Crystal	Case	Method	Remark	Arrhenius activation energy referenced to the adsorbed state at 250 °C [eV]	log10 of the surface reaction rate constant relative to the adsorbed state, k in s⁻¹, T = 250 °C	log10 of the backward rate constant (s⁻¹) at 250 °C	Arrhenius desorption energy E$_{des}$ of the gaseous product, T = 250 °C [eV]	log10 of the rate coefficient for desorption of the gaseous product in s⁻¹ at 250 °C	log10 of the reactive uptake coefficient at 250 °C
methyl-terminated amorphous SiO$_2$ with residual OH (2.8 Si-CH$_3$ and 1.4 OH per nm²), a model of SiOCH	reaction CH3O3S* + H2 → MeSO3H + H* at a full inhibitor layer of methanesulfonic acid (bound by MeSO3H + OH* → CH3SO3* + H2O; 0.7 per nm²), surface cell area 1.45 nm², p = 10 Pa	transition-state theory on optB88-vdW//r²SCAN+rVV10	r2SCAN+rVV10 missed its lab check on layers' densities and losses; one patch of a glass that a learned potential made; the slab may have a lower form	1.86	-9.0	2.3	0.52	11.2	-20.5